First-principles data

Crystal & Method & Remark & Result \\
\hline
non-crystalline 58.1PbO–16.3Bi$_{2}$O$_{3}$–11.6WO$_{3}$–14TeO$_{2}$ (mol%) & r²SCAN with HSE06's shift & a learned potential made the glass & calculated optical band gap (Tauc) 3.04 eV; n at 633 nm 2.263 \\
amorphous Si49Al34Ca17 oxide & r²SCAN with HSE06's shift & a learned potential made the glass & calculated optical band gap (Tauc) 6.57 eV; n at 633 nm 1.572 \\
non-crystalline Ge$_{25}$S$_{25}$Se$_{25}$Te$_{25}$ & r²SCAN with HSE06's shift & a learned potential made the glass; this method failed a lab check: Tauc gap, between like materials & calculated optical band gap (Tauc) 1.24 eV \\
non-crystalline 35.1Ga$_{2}$O$_{3}$–37.8SiO$_{2}$–27WO$_{3}$ (mol%) & r²SCAN with HSE06's shift & a learned potential made the glass & calculated optical band gap (Tauc) 4.51 eV; n at 633 nm 1.721 \\
amorphous Ge27Se45Te28 & r²SCAN with HSE06's shift & a learned potential made the glass; this method failed a lab check: Tauc gap, between like materials & calculated optical band gap (Tauc) 1.18 eV \\
non-crystalline 67.5SiO$_{2}$–10.7K$_{2}$O–7.7P$_{2}$O$_{5}$–14.2GeO$_{2}$ (mol%) & r²SCAN with HSE06's shift & a learned potential made the glass & calculated optical band gap (Tauc) 6.00 eV; n at 633 nm 1.488 \\
amorphous Si66Al23B11 oxide & r²SCAN with HSE06's shift & a learned potential made the glass & calculated optical band gap (Tauc) 7.13 eV; n at 633 nm 1.496 \\
non-crystalline 33.3Bi$_{2}$O$_{3}$–54.7ZrO$_{2}$–12HfO$_{2}$ (mol%) & r²SCAN with HSE06's shift & a learned potential made the glass & calculated optical band gap (Tauc) 3.54 eV; n at 633 nm 2.318 \\
non-crystalline 21.2Ga$_{2}$O$_{3}$–36.4SiO$_{2}$–24.2WO$_{3}$–18.2SnO$_{2}$ (mol%) & r²SCAN with HSE06's shift & a learned potential made the glass & calculated optical band gap (Tauc) 4.25 eV; n at 633 nm 1.760 \\
non-crystalline 69.5Ta$_{2}$O$_{5}$–30.5ZrO$_{2}$ (mol%) & r²SCAN with HSE06's shift & a learned potential made the glass & calculated optical band gap (Tauc) 4.68 eV; n at 633 nm 2.127 \\
amorphous Ge16As5Se79 & r²SCAN with HSE06's shift & a learned potential made the glass; this method failed a lab check: Tauc gap, between like materials & calculated optical band gap (Tauc) 1.65 eV \\
non-crystalline 66SiO$_{2}$–25TiO$_{2}$–9SrO (mol%) & r²SCAN with HSE06's shift & a learned potential made the glass & calculated optical band gap (Tauc) 4.79 eV; n at 633 nm 1.675 \\
amorphous Ta51Al36La13 oxide & r²SCAN with HSE06's shift & a learned potential made the glass & calculated optical band gap (Tauc) 4.91 eV; n at 633 nm 1.984 \\
non-crystalline Ge$_{30}$P$_{10}$S$_{40}$Se$_{20}$ & r²SCAN with HSE06's shift & a learned potential made the glass; this method failed a lab check: Tauc gap, between like materials & calculated optical band gap (Tauc) 1.87 eV \\
non-crystalline Si$_{0.71}$Al$_{0.23}$B$_{0.06}$O$_{1.129}$N$_{0.484}$ & r²SCAN with HSE06's shift & a learned potential made the glass & calculated optical band gap (Tauc) 5.61 eV; n at 633 nm 1.678 \\
non-crystalline Ag$_{5}$Se$_{82}$Te$_{13}$ & r²SCAN with HSE06's shift & a learned potential made the glass; this method failed a lab check: Tauc gap, between like materials & calculated optical band gap (Tauc) 1.05 eV \\
non-crystalline 96.9SiO$_{2}$–3.1B$_{2}$O$_{3}$ (mol%) & r²SCAN with HSE06's shift & a learned potential made the glass & calculated optical band gap (Tauc) 8.22 eV; n at 633 nm 1.462 \\
non-crystalline 69Al$_{2}$O$_{3}$–31Y$_{2}$O$_{3}$ (mol%) & r²SCAN with HSE06's shift & a learned potential made the glass & calculated optical band gap (Tauc) 5.73 eV; n at 633 nm 1.781 \\
non-crystalline Ge$_{32}$Sb$_{31}$Ga$_{6}$S$_{31}$ & r²SCAN with HSE06's shift & a learned potential made the glass; this method failed a lab check: Tauc gap, between like materials & calculated optical band gap (Tauc) 0.331 eV \\
amorphous Ta55Bi31Al14 oxide & r²SCAN with HSE06's shift & a learned potential made the glass & calculated optical band gap (Tauc) 4.31 eV; n at 633 nm 2.122 \\
non-crystalline 70.1SiO$_{2}$–19.5K$_{2}$O–5.2B$_{2}$O$_{3}$–5.2Na$_{2}$O (mol%) & r²SCAN with HSE06's shift & a learned potential made the glass & calculated optical band gap (Tauc) 5.82 eV; n at 633 nm 1.465 \\
amorphous Sb35Si14In7Se44 & r²SCAN with HSE06's shift & a learned potential made the glass; this method failed a lab check: Tauc gap, between like materials & calculated optical band gap (Tauc) 0.656 eV \\
amorphous La68Ta27Hf5 oxide & r²SCAN with HSE06's shift & a learned potential made the glass & calculated optical band gap (Tauc) 5.15 eV; n at 633 nm 2.068 \\
amorphous Ag24Si22S54 & r²SCAN with HSE06's shift & a learned potential made the glass; this method failed a lab check: Tauc gap, between like materials & calculated optical band gap (Tauc) 2.62 eV \\
amorphous Ta48Hf26La15Nb11 oxide & r²SCAN with HSE06's shift & a learned potential made the glass & calculated optical band gap (Tauc) 4.69 eV; n at 633 nm 2.100 \\
amorphous Ti69Nb19Hf12 oxide & r²SCAN with HSE06's shift & a learned potential made the glass & calculated optical band gap (Tauc) 4.09 eV; n at 633 nm 2.334 \\
non-crystalline Si$_{0.61}$Y$_{0.39}$O$_{0.722}$N$_{0.722}$ & r²SCAN with HSE06's shift & a learned potential made the glass & calculated optical band gap (Tauc) 4.39 eV; n at 633 nm 1.979 \\
non-crystalline 50SiO$_{2}$–35BaO–15TiO$_{2}$ (mol%) & r²SCAN with HSE06's shift & a learned potential made the glass & calculated optical band gap (Tauc) 4.44 eV; n at 633 nm 1.719 \\
non-crystalline 73.4SiO$_{2}$–15.2Al$_{2}$O$_{3}$–11.4B$_{2}$O$_{3}$ (mol%) & r²SCAN with HSE06's shift & a learned potential made the glass & calculated optical band gap (Tauc) 7.14 eV; n at 633 nm 1.492 \\
non-crystalline 50SiO$_{2}$–25TiO$_{2}$–25ZrO$_{2}$ (mol%) & r²SCAN with HSE06's shift & a learned potential made the glass & calculated optical band gap (Tauc) 4.58 eV; n at 633 nm 1.833 \\
non-crystalline Ge$_{36}$Se$_{35}$Te$_{29}$ & r²SCAN with HSE06's shift & a learned potential made the glass; this method failed a lab check: Tauc gap, between like materials & calculated optical band gap (Tauc) 0.810 eV \\
non-crystalline 73.4SiO$_{2}$–26.6B$_{2}$O$_{3}$ (mol%) & r²SCAN with HSE06's shift & a learned potential made the glass & calculated optical band gap (Tauc) 8.33 eV; n at 633 nm 1.475 \\